{"formula": "wurtzite AlN with Li on 8.33% of the cation sites and Ti on 16.7% of the cation sites", "case": "stress-free, one quasi-random Al36Ti8Li4N48 cell, uniform polarization reversal through the layered hexagonal structure", "xc": "DFT-PBEsol", "remark": "the same calculation in r2SCAN+rVV10 missed its lab check; real films switch at far lower fields", "intrinsic coercive field from the path's steepest slope (forward) [MV/cm]": 10.5, "intrinsic coercive field from the path's steepest slope (backward) [MV/cm]": 11.9}
{"formula": "polar Pca2₁ phase of Hf0.5Zr0.5O2 with 3.12 cat.% Sr and compensating vacancies on 1.56% of O sites", "case": "film orientation (111), biaxial strain +3%, one Zr16Hf15SrO63 SQS, switching path: uniform, via Pbcm, oxygen through the cation planes", "xc": "DFT (LDA)", "remark": "the same calculation in r2SCAN+rVV10 missed its lab check; real films switch at far lower fields", "intrinsic coercive field from the path's steepest slope (forward) [MV/cm]": 19.9, "intrinsic coercive field from the path's steepest slope (backward) [MV/cm]": 17.6}
{"formula": "polar Pca2₁ phase of ZrO2 with 3.12 cat.% Be and compensating vacancies on 1.56% of O sites", "case": "film orientation (001), biaxial strain 0%, one Zr31BeO63 SQS, switching path: uniform, via Pbcm, oxygen through the cation planes", "xc": "DFT (LDA)", "remark": "the same calculation in r2SCAN+rVV10 missed its lab check; real films switch at far lower fields", "intrinsic coercive field from the path's steepest slope (forward) [MV/cm]": 22.9, "intrinsic coercive field from the path's steepest slope (backward) [MV/cm]": 13.3}
{"formula": "polar Pca2₁ phase of Hf0.5Zr0.5O2 with 12.5 cat.% Y and compensating vacancies on 3.12% of O sites", "case": "film orientation (111), biaxial strain +2%, one Hf14Zr14Y4O62 SQS, switching path: uniform, via Pbcm, oxygen through the cation planes", "xc": "DFT-r2SCAN", "remark": "the same calculation in r2SCAN+rVV10 missed its lab check; the polar phase is strongly distorted; real films switch at far lower fields", "intrinsic coercive field from the path's steepest slope (forward) [MV/cm]": 22.4, "intrinsic coercive field from the path's steepest slope (backward) [MV/cm]": 24.3}
{"formula": "polar Pca2₁ phase of HfO2 with 6.25 cat.% Lu and compensating vacancies on 1.56% of O sites", "case": "(001) film, 0% biaxial strain, Hf30Lu2O63 SQS cell, homogeneous polarization switching via the tetragonal phase", "xc": "DFT-PBEsol", "remark": "the same calculation in r2SCAN+rVV10 missed its lab check; real films switch at far lower fields", "intrinsic coercive field from the path's steepest slope (forward) [MV/cm]": 14.2, "intrinsic coercive field from the path's steepest slope (backward) [MV/cm]": 13.6}
{"formula": "polar o-ZrO2 co-doped on the cation sublattice with Mg (3.12%) and Mo (3.12%)", "case": "zero external stress, one special quasi-random Zr30MgMoO64 cell, domain-wall-free switching with interchange of the spacer and polar layers", "xc": "DFT-r2SCAN", "remark": "the same calculation in r2SCAN+rVV10 missed its lab check; another path to the same state is lower; real films switch at far lower fields", "intrinsic coercive field from the path's steepest slope (forward) [MV/cm]": 9.4, "intrinsic coercive field from the path's steepest slope (backward) [MV/cm]": 10.0}
{"formula": "ZrO2 in the polar orthorhombic Pca2_1 structure with N substituted on 1.56% and Cl on 1.56% of the anion sites", "case": "shift-across path via Pbcm (O crosses the cation planes), homogeneous reversal, Zr32O62NCl cell, zero stress", "xc": "r2SCAN+rVV10", "remark": "this method missed its lab check; real films switch at far lower fields", "intrinsic coercive field from the path's steepest slope (forward) [MV/cm]": 12.8, "intrinsic coercive field from the path's steepest slope (backward) [MV/cm]": 12.6}
{"formula": "wz-GaN:Mg,Hf with 8.33% Mg and 8.33% Hf as percentages of all cation sites", "case": "(0001) epitaxial film, biaxial strain of 0%, alloy modelled by one Ga40Mg4Hf4N48 SQS, spatially uniform P reversal passing through hexagonal BN-like layers", "xc": "DFT-PBEsol", "remark": "the same calculation in r2SCAN+rVV10 missed its lab check; real films switch at far lower fields", "intrinsic coercive field from the path's steepest slope (forward) [MV/cm]": 33.6, "intrinsic coercive field from the path's steepest slope (backward) [MV/cm]": 33.6}
{"formula": "polar orthorhombic (Pca21) ZrO2 with Nd on 6.25% of the cation sites and compensating vacancies on 1.56% of the O sites", "case": "(111) film at -2% biaxial strain, one quasi-random Zr30Nd2O63 cell, uniform polarization reversal with oxygen crossing the cation planes, through Pbcm", "xc": "DFT (LDA)", "remark": "the same calculation in r2SCAN+rVV10 missed its lab check; real films switch at far lower fields", "intrinsic coercive field from the path's steepest slope (forward) [MV/cm]": 14.6, "intrinsic coercive field from the path's steepest slope (backward) [MV/cm]": 13.6}
{"formula": "6.25 cat% Y-doped polar orthorhombic HfO2 (Pca21) with charge-compensating vacancies on 1.56% of the oxygen sites and dopants sequentially filling neighboring cation layers perpendicular to the c axis", "case": "σ = 0, Hf30Y2O63 cell, uniform +P → tetragonal → −P switching", "xc": "DFT-PBEsol", "remark": "the same calculation in r2SCAN+rVV10 missed its lab check; real films switch at far lower fields", "intrinsic coercive field from the path's steepest slope (forward) [MV/cm]": 14.8, "intrinsic coercive field from the path's steepest slope (backward) [MV/cm]": 13.3}
{"formula": "polar o-ZrO2 co-doped on the cation sublattice with Ba (6.25%) and W (6.25%)", "case": "zero external stress, one special quasi-random Zr28Ba2W2O64 cell, domain-wall-free switching with interchange of the spacer and polar layers", "xc": "DFT-r2SCAN", "remark": "the same calculation in r2SCAN+rVV10 missed its lab check; real films switch at far lower fields", "intrinsic coercive field from the path's steepest slope (forward) [MV/cm]": 6.9, "intrinsic coercive field from the path's steepest slope (backward) [MV/cm]": 7.2}
{"formula": "12.5 cat% Y-doped polar orthorhombic HfO2 (Pca21) with charge-compensating vacancies on 3.12% of the oxygen sites and dopants sequentially filling neighboring cation layers perpendicular to the c axis", "case": "shift-across path via Pbcm (O crosses the cation planes), homogeneous reversal, Hf28Y4O62 cell, zero stress", "xc": "DFT (LDA)", "remark": "the same calculation in r2SCAN+rVV10 missed its lab check; a more distorted form of the stress-free polar phase is lower; includes an atom's hop to another site; real films switch at far lower fields", "intrinsic coercive field from the path's steepest slope (forward) [MV/cm]": 21.2, "intrinsic coercive field from the path's steepest slope (backward) [MV/cm]": 21.9}